Computed values

monoclinic Hg2Zn7CdS4Se6 (Cm) by r²SCAN → enthalpy of formation -0.72 eV/atom
Zr5NbFe3Zn3 (Cmm2) by PBEsol → enthalpy of formation -0.21 eV/atom
Mg2TaN3 (C2/m) by HSE06 (remark: doubtful: it includes the strain energy of another functional's geometry) → enthalpy of formation -1.22 eV/atom
monoclinic Rb2CdZn2S4 (C2/m) by GAM (remark: doubtful: it includes the strain energy of another functional's geometry) → enthalpy of formation -0.74 eV/atom
GaAlS3 (Pnma) by r²SCAN → enthalpy of formation -1.06 eV/atom
tetragonal Y2Au2Pb (P42/mnm) by HSE06 (remark: doubtful: it includes the strain energy of another functional's geometry) → enthalpy of formation -0.87 eV/atom
tetragonal Ba4SnF10 (I4/m) by PBEsol → enthalpy of formation -3.52 eV/atom
orthorhombic V3IrRh (Cmmm) by MS-PBEl (remark: doubtful: it includes the strain energy of another functional's geometry) → enthalpy of formation -0.31 eV/atom
tetragonal Ag9Cu (P4/m) by HSE06 (remark: doubtful: it includes the strain energy of another functional's geometry) → enthalpy of formation 0.03 eV/atom
tetragonal HfCo2Ga5 (I4/mmm) by MACE-MPA-0 (machine-learned potential) → enthalpy of formation -0.34 eV/atom
TiGaO3 (R3c) by PBEsol → enthalpy of formation -2.35 eV/atom
tetragonal Ir8Co (I4/mmm) by MACE-MPA-0 (machine-learned potential) → enthalpy of formation 0.01 eV/atom
orthorhombic Y6Ir3CoNi2Zn3 (Imm2) by SOGGA (remark: doubtful: it includes the strain energy of another functional's geometry) → enthalpy of formation -0.54 eV/atom
orthorhombic Fe2AgS3 (Cmce) by SevenNet-0 (machine-learned potential) → enthalpy of formation -0.30 eV/atom
tetragonal ordered Sr1.5Ca0.5Zn (P4/mmm) by r²SCAN → enthalpy of formation -0.12 eV/atom
orthorhombic Mn2Co3Al (Cmmm) by HSE06 (remark: doubtful: it includes the strain energy of another functional's geometry) → enthalpy of formation -0.10 eV/atom